{"formula": "amorphous SiO2 with 4.1 OH/nm²", "case": "reaction O-SiHMe2* + H2O → O-SiMe2(OH)* + H2 (co-reactant's ligand exchange; following O-H* + SiH2Me2 → O-SiHMe2* + H2; the grafted Si is bonded to one O of the surface), slab model with a 1.45 nm² lateral cell", "xc": "transition-state theory on HSE06-D3(BJ)//r2SCAN+rVV10", "remark": "r2SCAN+rVV10 missed its lab check on barriers; one patch of a glass that a learned potential made", "log10 of the rate constant of crossing the barrier in s⁻¹ (from the adsorbed state, 300 °C)": -0.6, "log10 of the rate constant of crossing the barrier in s⁻¹ (from the adsorbed state, 400 °C)": 1.0}
{"formula": "polar orthorhombic (Pca21) Hf0.5Zr0.5O2 with Mg on 3.12% of the cation sites and compensating vacancies on 1.56% of the O sites", "case": "(111) film at +1% biaxial strain, one quasi-random Zr16Hf15MgO63 cell, single domain, axis 1 the long one and 3 along the polarization as counted from fluorite", "xc": "DFT (LDA)", "remark": "not checked against measurements", "elastic constant C11 [GPa]": 362, "elastic constant C22 [GPa]": 387, "elastic constant C33 [GPa]": 384, "elastic constant C23 [GPa]": 129, "elastic constant C13 [GPa]": 115, "elastic constant C12 [GPa]": 143}
{"formula": "bimolecular gas-phase insertion step GeH2 + SiH4 → GeH3SiH3", "xc": "PW6B95-D3(BJ)//ωB97X-D3(BJ)", "reaction enthalpy at 298 K [kJ/mol]": -170.8}
{"formula": "aqueous cleavage of the Si-O bond of SiF3-OAs(OH)2 (a cluster model of arsenic-doped oxide) by water", "case": "+3 explicit H2O, pure H2O, associative", "xc": "ωB97M-V/SMD//B3LYP-D4", "remark": "this method missed its lab check", "electronic energy of the reactant complex relative to the separated reactants [kJ/mol]": -33.5, "electronic energy of the first transition state relative to the separated reactants (Si-O forms) [kJ/mol]": -31.4, "electronic energy of the first intermediate relative to the separated reactants (adduct) [kJ/mol]": -47.6, "electronic energy of the second transition state relative to the separated reactants (H transfer) [kJ/mol]": -36.1, "electronic energy of the second intermediate relative to the separated reactants (adduct) [kJ/mol]": -55.1, "electronic energy of the third transition state relative to the separated reactants (H transfer) [kJ/mol]": -33.2}